Computed values

Compound  Symmetry  System  Theory  Remark  Result
AlGaN$_2$  R$\bar{3}$m, rhombohedral  -  SCAN+rVV10  -  volume 9 Å³ per atom
CaO$_4$Os  I4$_1$/a, tetragonal  -  SevenNet-0 (machine-learned potential)  -  bulk modulus 78 GPa
NbNi2Sn  Fm-3m  -  r2SCAN  -  density of states within about 0.2 eV of the Fermi level 0.512 states/eV per atom; mean Fermi velocity 4.267 10⁵ m/s; Drude plasma energy (mean over directions) 4.446 eV; resistivity times mean free path, ρλ (mean over directions) 11.85 10⁻¹⁶ Ω m²
Eu$_3$LaPo$_4$  Pm$\bar{3}$m, cubic  -  r2SCAN  -  density of states within about 0.4 eV of the Fermi level 0.616 states/eV per atom; spin polarisation near the Fermi level 53.03 %; shear modulus (Hill average) 22.56 GPa; Young's modulus (Hill average) 56.34 GPa; highest zone-centre vibration of the computed cell 114.5 cm⁻¹; largest spin moment on one atom 6.976 μB
AgCuHfSe$_3$  Cmcm, orthorhombic  -  r2SCAN  -  calculated smallest direct gap 0.570 eV
BLaN$_2$  R$\bar{3}$m, rhombohedral  -  LDA  -  calculated band gap 2.6 eV
SnSi3  P-4m2  -1.5% uniaxial strain along [100]  GW (G₀W₀@r2SCAN)  -  calculated smallest direct gap 0.901 eV
AlInN$_5$Sc$_3$  Imm2, orthorhombic  -  r2SCAN  doubtful  mean electron effective mass 0.63 electron masses
O$_{16}$Sc$_7$Sr$_4$Y  Pm, monoclinic  -  r2SCAN+D3(BJ)-ATM  -  hole mass (harmonic mean over directions) 2.080 m_e
AsBi$_2$GaIn$_2$  Cm, monoclinic  -  PBEsol  -  elastic Debye temperature 166.1 K
AsClTe  P6$_3$mc, hexagonal  -  PET-MAD-S 1.6+D3(BJ) (machine-learned potential)  -  formation energy -0.4 eV per atom
Ta2Pt2In  I4/mmm  -  r2SCAN+SOC  doubtful: it includes the strain energy of another functional's geometry  formation energy -0.5 eV per atom
GaLi$_2$O$_4$Rh  P2/m, monoclinic  -  N12  doubtful: it includes the strain energy of another functional's geometry  formation energy -1.6 eV per atom
Mo$_2$Ru$_4$Si$_3$Ti$_3$  I4/mmm, tetragonal  -  MS0  -  volume 14 Å³ per atom
Al$_6$As$_4$InSb$_3$  C2/m, monoclinic  under 8 GPa  r2SCAN  -  lowest optical phonon at the zone centre (negative if imaginary) 53.81 cm⁻¹
CdSe$_2$Zn  Pmc2$_1$, orthorhombic  -  PET-OMAD-S (machine-learned potential)  without LO-TO splitting  highest zone-center phonon frequency 215 cm⁻¹